Calculated properties

## Ca4Zn intermetallic in I4/mmm, no. 139
PET-OMAD-S (machine-learned potential) results
remark: without LO-TO splitting
top optical phonon: 172 cm⁻¹

## TaMoCuPt intermetallic in Pmmm, no. 47
DFT (PBEsol) results
remark: without LO-TO splitting
top optical phonon: 222 cm⁻¹

## yttrium silver oxide YAgO2 in P6_3/mmc, no. 194, at a pressure of 8 GPa
DFT (PBEsol) results
remark: without LO-TO splitting
top optical phonon: 703 cm⁻¹

## BaSiN2 in I-42d, no. 122, under biaxial strain of +2.4% in the (110) plane, other dimensions fixed
DFT (PBEsol) results
remark: without LO-TO splitting
top optical phonon: 925 cm⁻¹